First-principles data

r²SCAN predicts that tetragonal Ca7Bi3O2 (I4/mmm, no. 139) has a density of states within about 0.4 eV of the Fermi level of 0.387 states/eV per atom. MS2 predicts that hexagonal NbPd3Ge2 (P63/mmc, no. 194) has a density of states within about 0.4 eV of the Fermi level of 0.690 states/eV per atom. r²SCAN gives orthorhombic Sc4SiSe2S (Cmmm, no. 65) a density of states within about 0.4 eV of the Fermi level of 0.393 states/eV per atom and an energy relative to the I4/mmm order of 12.69 meV/atom. r²SCAN predicts that tetragonal CrPt9Au2 (P4/mmm, no. 123) has a density of states within about 0.4 eV of the Fermi level of 1.033 states/eV per atom, a spin polarisation near the Fermi level of 18.25 % and a largest spin moment on one atom of 3.063 μB.